DFT results

Q: What does DFT (r2SCAN) give for orthorhombic cerium monosilicide (Pnma)?
A: The formation energy per atom is -0.74 eV per atom.

Task: estimate the DFT (r2SCAN) result for orthorhombic CuSc3O (Cmcm).
Answer: formation energy per atom -1.42 eV per atom

Q: What does DFT (r2SCAN) give for tetragonal Ir2EuSi2 (I4/mmm)?
A: The formation energy per atom is -1.05 eV per atom.

Task: estimate the DFT (r2SCAN) result for trigonal AlCo3Fe2 (P-3m1).
Answer: formation energy per atom -0.34 eV per atom

Task: estimate the DFT (r2SCAN) result for tetragonal SnCuPt2 (P4/mmm).
Answer: formation energy per atom -0.34 eV per atom

Task: estimate the r2SCAN+U result for MgHg2Se3 (Cmc21).
Answer: formation energy per atom -0.65 eV per atom

Q: What does DFT (PBEsol) give for tetragonal GaMn (I41/amd)?
A: The formation energy per atom is -0.04 eV per atom.

Q: What does DFT (r2SCAN) give for tetragonal magnesium thioaluminate (I-4)?
A: The formation energy per atom is -1.39 eV per atom.

Q: What does r2SCAN+U give for tetragonal GeVO4 (I41md)?
A: The formation energy per atom is -2.20 eV per atom.

Q: What does DFT (r2SCAN) give for NbNi15Sb4 (C2/m)?
A: The formation energy per atom is -0.12 eV per atom.

Task: estimate the DFT (r2SCAN) result for orthorhombic chromium dioxide (Pnma).
Answer: formation energy per atom -2.13 eV per atom
When CrO2 (P42/mnm) is measured, the formation enthalpy is -598 kJ/mol (298 K).

Task: estimate the DFT (r2SCAN) result for orthorhombic Mo6Ta5Hf (Immm).
Answer: formation energy per atom -0.15 eV per atom

Q: What does DFT (r2SCAN) give for rhombohedral FeMg2BiO6 (R3)?
A: The formation energy per atom is -1.93 eV per atom.

Task: estimate the r2SCAN+U result for orthorhombic manganese uranate (Imma).
Answer: formation energy per atom -2.99 eV per atom

Task: estimate the DFT (r2SCAN) result for triclinic Ir3Ti4 (P-1).
Answer: formation energy per atom -0.86 eV per atom

Task: estimate the r2SCAN+rVV10 result for monoclinic Zr2Se3S3 (Pm).
Answer: formation energy per atom -1.31 eV per atom